First-principles data

TiMg in P-6m2 | r²SCAN | cell volume per atom: 19.5 Å3/atom